| crystal | space group | case | method | typical nearest-neighbor distance d(Ti–Ti) [angstrom] | typical nearest-neighbor distance from Ti to Al [angstrom] | typical nearest-neighbor distance d(Al–Al) [angstrom] |
|---|---|---|---|---|---|---|
| Al | Fm$\bar{3}$m, #225 | random substitution of aluminum by titanium, N$_{defects}$/N$_{sites}$ = 5.8/100 | DFT (PBEsol) | 3.54 | 2.77 | 2.80 |